PBEsol run on CuNi3Mg4 [C2/m] finished: cell volume per atom = 14.0 A^3/atom